DFT results

Y₂ZrS₅ (Pnma) by DFT (r2SCAN) -> vibrational contribution to the free energy at 50 K 39 meV/atom, vibrational contribution to the free energy at 100 K 36 meV/atom, vibrational contribution to the free energy at 200 K 22 meV/atom, vibrational contribution to the free energy at 298 K -3 meV/atom, vibrational contribution to the free energy at 600 K -119 meV/atom, vibrational contribution to the free energy at 1000 K -333 meV/atom
Pt2Mo-type VNi2 (Immm), at 300 K by DFT (r2SCAN) -> frequency ω at which the normalized cumulative κL reaches 50% 156 1/cm, frequency ω at which the normalized cumulative κL reaches 90% 237 1/cm